{"formula": "AuNbTi2", "sg": "P4/mmm, no. 123", "case": "constrained to the Zr2NbAu lattice", "xc": "PET-MAD-S 1.6 (machine-learned potential)", "remark": "without LO-TO splitting", "top zone-centre optical mode [cm⁻¹]": 196}
{"formula": "Ba2CaH6", "sg": "Fm-3m, no. 225", "xc": "r2SCAN+D3(BJ)", "mean atomic volume [Å³ per atom]": 16.7}
{"formula": "FrNbS4Tl2", "sg": "I-42m, no. 121", "case": "[110] axis strained uniaxially by +1.6%", "xc": "DFT-PBEsol", "remark": "without LO-TO splitting", "top zone-centre optical mode [cm⁻¹]": 420}
{"formula": "Ba4C3Ir2NPt2", "sg": "Fmmm, no. 69", "xc": "optB86b-vdW", "density of electronic states g(E) within roughly 0.4 eV on either side of the Fermi level [states/eV per atom]": 0.412}
{"formula": "CdO7Zn6", "sg": "R3m, no. 160", "xc": "PET-OMAD-S (machine-learned potential)", "mean atomic volume [Å³ per atom]": 12.3}
{"formula": "InN", "sg": "F-43m", "observed": "InN (P63mc): Debye temperature = 660 K (298 K)", "xc": "DFT-PBEsol", "polycrystalline P-wave velocity [km s⁻¹]": 5.459, "polycrystalline shear wave velocity [km s⁻¹]": 2.769, "Debye temperature from elastic constants [K]": 370.4}
{"formula": "C3Mo2Ti2", "sg": "C2/m, no. 12", "case": "(001) biaxial strain, ε∥ = +2.25%, ε⊥ = 0", "xc": "DFT-PBEsol", "density of electronic states g(E) within roughly 0.2 eV on either side of the Fermi level [states/eV per atom]": 0.405, "strain energy per atom [meV atom⁻¹]": 19.06, "average in-plane normal stress (+ tensile, − compressive) [GPa]": 11.46}
{"formula": "NaLi3TiS4", "sg": "P-43m", "xc": "PET-OMat-S (machine-learned potential)", "polycrystalline shear modulus in the Voigt-Reuss-Hill approximation [GPa]": 9.21, "Hill Young's modulus EH [GPa]": 24.39, "C11 [GPa]": 46.80, "C12 [GPa]": 11.37, "C44 [GPa]": 5.75, "VRH Poisson's ratio": 0.325}
{"formula": "Ge3LuPt", "sg": "I4mm, no. 107", "xc": "DFT-PBEsol", "ΔHf [eV/atom]": -0.49}
{"formula": "YCuGa2Al4", "sg": "P4/mmm", "xc": "HISS", "calculated E_gap [eV]": 0.00}
{"formula": "Mo3N2Zr", "sg": "Amm2, no. 38", "xc": "hybrid DFT (HSE06)", "mean atomic volume [Å³ per atom]": 12.9}
{"formula": "GeSiTi", "sg": "P4/mmm, no. 123", "xc": "LAK", "density of electronic states g(E) within roughly 0.2 eV on either side of the Fermi level [states/eV per atom]": 0.676}
{"formula": "Ta3TiW2", "sg": "Cmm2, no. 35", "xc": "DFT-PBEsol", "polycrystalline P-wave velocity [km s⁻¹]": 4.325, "polycrystalline shear wave velocity [km s⁻¹]": 1.975, "Debye temperature from elastic constants [K]": 259.1}
{"formula": "HgPtTi", "sg": "P4/nmm, no. 129", "xc": "DFT-PBEsol", "bulk modulus [GPa]": 129}
{"formula": "NaSbSe2", "sg": "R-3m, no. 166", "case": "biaxially strained by -0.75% in the (11-20) plane", "xc": "MS0", "strain energy per atom [meV atom⁻¹]": 1.039, "average in-plane normal stress (+ tensile, − compressive) [GPa]": -0.689}
{"formula": "AlAs4Ga2In", "sg": "Pmm2, no. 25", "xc": "DFT (r2SCAN)", "unit-cell edge length a [Å]": 4.078, "lattice parameter b [Å]": 4.082, "cell length c [Å]": 11.60, "calculated density [g/cm³]": 4.997, "mean nearest-neighbor separation [Å]": 2.483}
{"formula": "LiMgTlF4", "sg": "I4mm", "xc": "DFT-PBEsol", "min. optical phonon freq. at Γ (imag. as negative) [cm⁻¹]": 47.67, "orientationally averaged electronic relative permittivity εr,∞": 2.612, "polarization-averaged long-wavelength refractive index": 1.616, "Δn (ne − no)": -0.058}
{"formula": "KO2Sb", "sg": "C2/c, no. 15", "xc": "DSH", "calculated Eg^dir [eV]": 4.080}
{"formula": "Ag2Au3In", "sg": "P-6m2, no. 187", "xc": "HSE12s", "bulk modulus [GPa]": 95}
{"formula": "Au2PtTi", "sg": "P4/mmm, no. 123", "xc": "DFT (LDA)", "density of electronic states g(E) within roughly 0.2 eV on either side of the Fermi level [states/eV per atom]": 1.453, "average Fermi velocity [10⁵ m/s]": 1.897, "spin polarisation in the vicinity of the Fermi level [%]": 38.71, "largest atomic spin magnetic moment [Bohr magnetons]": 0.628}
{"formula": "ZrSiO4", "sg": "I41/amd", "xc": "vdW-DF-C09", "calculated Eg^dir [eV]": 4.880}
{"formula": "GaZr3", "sg": "P63/mmc, no. 194", "xc": "DFT (LDA)", "mean atomic volume [Å³ per atom]": 19.4}
{"formula": "1T-vanadium diselenide", "case": "[0001] axis strained uniaxially by -1%", "xc": "PBEsol+DMFT", "highest long-lived on-site d-electron moment in the paramagnetic (PM) phase [Bohr magnetons]": 0.628, "largest instantaneous d-shell magnetic moment [Bohr magnetons]": 1.929, "quasiparticle mass enhancement": 1.600}
{"formula": "N2TiZr", "sg": "R-3m, no. 166", "xc": "DFT (r2SCAN)", "resistivity ρ at 300 K [uOhm cm]": 19.7}